Simulation summary

## aqueous cleavage of the Si-N bond of Si(NHSiH3)2F-NHSiH3 (a cluster model of silicon nitride) by water (helped by NH4⁺), 3 additional explicit H₂O, etchant at 1 mol L⁻¹, associative reaction path
r2SCAN-D4/SMD//B3LYP-D4 results
remark: this method missed its lab check; the change with temperature is unreliable; ωB97M-V's Si-N barriers are far below those from measured etch rates
log10(k_Eyring/s⁻¹) per bond at 80 °C with 1 mol/L etchant: 1.9